1. reaction Rh(CH3CH(CH2)CH3)F* → RhF* + CH3CH(CH2)CH3* on Al/Rh-terminated RhAl(110): rev-vdW-DF2 (remark: further bonds break past the saddle) breaking Rh-C bond distance at the TS 2.97 Å, imaginary frequency of the transition state (magnitude, rigid slab) 67 cm⁻¹, q_Bader(ads) at the TS -1.71 e, E_ZPE(TS) − E_ZPE(IS) -0.02 eV
2. bare Ru(0001), reaction AlEt3 → AlEt2* + Et* (AlEt3 = triethylaluminium) at a full inhibitor layer of aniline (bound by aniline → C6H6N* + ½ H2; 1.9 per nm²), 1.57 nm² cell, gas at 10 Pa: transition-state theory on rev-vdW-DF2//r2SCAN+rVV10 (remark: not checked against measurements; from a constrained structure, not a true saddle; with estimated vibrations) log10 of the net rate per site in s⁻¹ at 150 °C, ignoring competing reactions 4.3, log10 of the net rate per site in s⁻¹ at 250 °C, ignoring competing reactions 4.3, log10 of the net rate per site in s⁻¹ at 350 °C, ignoring competing reactions 2.4
3. Si(001)-(2×1):H surface (termination intact outside the sites involved), band of the Si-H stretch of SiH2 bonded to C and Cl (2 modes per cell) at the reacting site after the step SiH2Cl2(g) → SiH2Cl* + Cl* (at the two atoms of one dimer (bare Si and bare C)), simulation cell of 2.4 nm²: rev-vdW-DF2 (remark: not checked against measurements; the product may have lower forms) infrared intensity I_⊥ (per cell, field perpendicular to the surface plane) 5.2 km/mol
4. dissociation of adsorbed MoO(OH)Cl2 into adsorbed MoO2Cl2 and H on Mo/N-terminated β-Mo2N(001): rev-vdW-DF2 (remark: this method missed its lab check) activation energy from the adsorbed reactant 1.03 eV
5. the gas-phase dissociation TiCl4(CO)⁻ → TiCl4⁻ + CO: ωB97M-V//ωB97X-D3(BJ) (remark: not checked against measurements; far from the other functionals) dissociation energy at 0 K 0.09 eV
6. a-InGaZnO4 cooled at a rate of 3 × 10¹² K/s, O atom (bonded to 3 In and 1 Zn at 2.03 to 2.31 Å), pristine, quenched model 7: r2SCAN (remark: such values missed their lab check; a learned potential made the glass) ¹⁷O quadrupole coupling constant (C_Q) -2.79 MHz, quadrupole asymmetry parameter η 0.15
7. manganese cluster (n = 5) on a bare GaN(10-10) substrate, lowest-energy flat-lying configuration: r2SCAN+rVV10 smallest Mn-Mn separation within the cluster 2.61 Å, distance to the nearest surface N atom 1.94 Å, net Bader charge of the cluster 2.40 e, Σm_Hirshfeld over the cluster atoms (spin only) 4.7 μ_B, cluster adhesion energy referenced to the unrelaxed gas-phase cluster in its supported shape (positive means bound) 10.72 eV
8. rutile MgF2, P_Mg defect: DD-RSH-CAM 0–0 transition energy for hole capture starting from charge state 0 9.98 eV, lattice reorganization energy λ (h⁺ capture, initial q = 0) 4.15 eV, avg. phonon energy (h⁺ capture at q = 0) 37 meV, lower bound to the Huang-Rhys S factor for hole capture at a centre in charge state 0 110.9, ΔE_b (classical, nonradiative hole capture, q = 0) 2.04 eV, PL peak position for radiative hole capture by the 0 charge state 5.82 eV
9. C [Fd-3m], Be on C's site, in its lowest form at each charge: r2SCAN (remark: the spin is unsure) E(0/-1) - E_VBM 0.72 eV, d(E_T − E_V)/dp, 0/-1 level -1 meV/GPa, d(E_C − E_T)/dp, 0/-1 level 6 meV/GPa
10. LuOs2 [P63/mmc]: r2SCAN + spin-orbit coupling (remark: not checked against measurements) resistivity–mean free path product for transport along a, constant-λ approximation 19.2 ×10⁻¹⁶ Ω m², ρ₀λ product along c (constant mean free path approximation) 7.77 ×10⁻¹⁶ Ω m², orientation-averaged ρ₀λ figure of merit in the constant-mean-free-path approximation 12.9 ×10⁻¹⁶ Ω m²
11. O interstitial near the amorphous HfO2/amorphous In3GaZn2O8 interface, 0.4 Å into the amorphous In3GaZn2O8 from interface 1, bonded to 1 Hf + 1 O + 2 Zn at charge 0, bonded to 2 In + 2 Zn at charge -2: HISS (remark: one site in one model; not converged with the cell's size; the same calculation in HSE06 missed its lab check) U_eff (q = -1) -1.05 eV
12. ligand-transfer intermediate in the gas-phase reaction Al(CH3)2Cl + Zn(C2H5)2 → Al(C2H5)(CH3)2 + Zn(C2H5)Cl, singlet, with both the reactant and the product bonds: ωB97X-D3(BJ) aluminum–chlorine distance for the bond that the reaction cleaves 2.28 Å, aluminum-chlorine bond order from Mayer analysis for the bond that the reaction breaks 0.58, zinc–carbon distance for the bond that the reaction cleaves 2.12 Å, zinc-carbon bond order from Mayer analysis for the bond that the reaction breaks 0.57, Al–C distance (bond formed in the reaction) 2.15 Å, Mayer bond index of the Al-C bond that the reaction creates 0.52